| Compound | Space group | Case | Theory | Remark | Result |
|---|---|---|---|---|---|
| SrMgZn2Si2 | P-3m1 | (11-20) surface, 8.4 Å film | MS-PBEl | - | DOS within ~0.2 eV of EF 0.088 states/eV per atom |
| Pt₂PdTe₆ | P3̄1m | - | GGA-PBEsol | - | DOS within ~0.2 eV of EF 0.364 states/eV per atom; G_VRH 35.44 GPa; Hill Young's modulus EH 89.71 GPa; elastic tensor component C11 145.9 GPa; elastic tensor component C12 50.78 GPa; elastic tensor component C13 39.58 GPa |
| BaPt₂AsSb(010) surface | P2₁/m | 6.9 Å thick | r²SCAN | doubtful: the cell's symmetry or starting geometry may have kept it from a lower structure | DOS within ~0.2 eV of EF 0.608 states/eV per atom |
| Ti5MnPt6 | Immm | (001) surface, 17.6 Å film | GGA-PBEsol | - | DOS within ~0.2 eV of EF 1.023 states/eV per atom; spin polarisation near the Fermi level -0.17 %; highest spin magnetic moment among all atomic sites 2.576 μB |
| NiAgCu2 | I4/mmm | - | HISS | - | DOS within ~0.2 eV of EF 0.234 states/eV per atom; average electron speed at the Fermi level 10.64 10⁵ m/s |
| NiAuSnSb(112̄0) surface | P3m1 | 6.2 Å thick | OFR2 | - | DOS within ~0.2 eV of EF 0.686 states/eV per atom |
| Fe₂Pt₂Pd₅(100) surface | C2/m | 8.2 Å thick | HISS | - | DOS within ~0.2 eV of EF 0.241 states/eV per atom; spin polarisation near the Fermi level -24.70 %; highest spin magnetic moment among all atomic sites 3.580 μB |
| Sr₄In₂Ga(101̄1) surface | R3̄m | 14.3 Å thick | HSE | - | DOS within ~0.2 eV of EF 0.802 states/eV per atom |
| Mg3ScNi4 | P4/mmm | - | GGA-PBEsol | - | DOS within ~0.2 eV of EF 0.592 states/eV per atom |
| BaPdAs(112̄0) surface | P6̄m2 | 10.8 Å thick | PBEsol+SOC | - | DOS within ~0.2 eV of EF 0.769 states/eV per atom |
| FeCo₂Al₃(101) surface | P4/mmm | 5.4 Å thick | GGA-PBEsol | - | DOS within ~0.2 eV of EF 0.850 states/eV per atom; spin polarisation near the Fermi level -35.15 %; highest spin magnetic moment among all atomic sites 1.905 μB |
| HfNbSn(001) surface | I4/mmm | 15.2 Å thick | r²SCAN | - | DOS within ~0.2 eV of EF 0.428 states/eV per atom |
| Mg4AuZn3 | R-3m | (10-10) surface, 6.6 Å film | HSE | - | DOS within ~0.2 eV of EF 0.343 states/eV per atom |
| Ba₃Sr₂Pd(100) surface | Immm | 8.7 Å thick | r2SCAN+SOC | - | DOS within ~0.2 eV of EF 0.989 states/eV per atom |
| Co4Ni5 | I4/mmm | - | DFT-LDA | - | DOS within ~0.2 eV of EF 1.045 states/eV per atom; spin polarisation near the Fermi level -68.66 %; highest spin magnetic moment among all atomic sites 1.599 μB |
| AuAg₅Zn₆(100) surface | C2/m | 13.5 Å thick | HSE | - | DOS within ~0.2 eV of EF 0.251 states/eV per atom |
| NiAu₂Zn₃(101) surface | P4/mmm | 8.6 Å thick | GGA-PBEsol | - | DOS within ~0.2 eV of EF 0.321 states/eV per atom |
| LaIr₂PdAl₄(101̄0) surface | R3̄m | 3.7 Å thick | HSE | doubtful | DOS within ~0.2 eV of EF 0.430 states/eV per atom |
| LaPd2GaGe | P4/nmm | (100) surface, 4.3 Å film | r2SCAN+rVV10 | - | DOS within ~0.2 eV of EF 0.633 states/eV per atom |
| ordered Ba₁.₅Ca₀.₅Mg(110) surface | P4/mmm | 9.0 Å thick | r2SCAN+SOC | - | DOS within ~0.2 eV of EF 1.357 states/eV per atom |
| RhAuGa₃(110) surface | C2/m | 8.7 Å thick | HSE | - | DOS within ~0.2 eV of EF 0.264 states/eV per atom |
| Rh₈Ni(110) surface | I4/mmm | 16.9 Å thick | r2SCAN+rVV10 | - | DOS within ~0.2 eV of EF 1.556 states/eV per atom |
| NbAu₄Ag | P4/mmm | - | r²SCAN | - | DOS within ~0.2 eV of EF 0.467 states/eV per atom |
| Sc₄RuCu₂Ga(101̄0) surface | R3̄m | 5.3 Å thick | GGA-PBEsol | - | DOS within ~0.2 eV of EF 0.788 states/eV per atom |
| Ru₄Co | - | slab cut parallel to the (0001) plane, around 11 Å thick, {111} surface in the parent cubic setting, substitutional Cu on the outermost Ru sites | DFT-LDA | - | DOS within ~0.2 eV of EF 1.247 states/eV per atom; spin polarisation near the Fermi level 7.15 %; highest spin magnetic moment among all atomic sites 0.723 μB |
| TiNb₂Ru₃(112̄0) surface | P3̄m1 | 8.8 Å thick | GGA-PBEsol | doubtful | DOS within ~0.2 eV of EF 0.644 states/eV per atom |
| MgPtIn | I4mm | - | r²SCAN | - | DOS within ~0.2 eV of EF 0.284 states/eV per atom; average electron speed at the Fermi level 9.054 10⁵ m/s |
| FeCo₅Pd₂(112̄0) surface | P3m1 | 6.4 Å thick | HSE | doubtful: the cells may be in different spin or electronic states, so their differences needn't come from the stated change | DOS within ~0.2 eV of EF 0.178 states/eV per atom; spin polarisation near the Fermi level 10.24 %; highest spin magnetic moment among all atomic sites 3.359 μB |
| MgNi₂Ga | - | slab cut parallel to the (110) plane, roughly 8 Å in thickness, outermost Ga sites occupied by Al | r²SCAN | doubtful | DOS within ~0.2 eV of EF 0.462 states/eV per atom |
| PtGeSb(001) surface | P2₁/c | 11.7 Å thick | HSE | - | DOS within ~0.2 eV of EF 0.224 states/eV per atom |
| Ba2PtCu | R3m | - | GGA-PBEsol | - | DOS within ~0.2 eV of EF 0.909 states/eV per atom; G_VRH 7.42 GPa; Hill Young's modulus EH 19.79 GPa; elastic tensor component C11 54.78 GPa; elastic tensor component C12 25.67 GPa; elastic tensor component C13 6.35 GPa |
| BaZrPd₂Sb₂ | P3̄m1 | - | r2SCAN+SOC | - | DOS within ~0.2 eV of EF 0.438 states/eV per atom |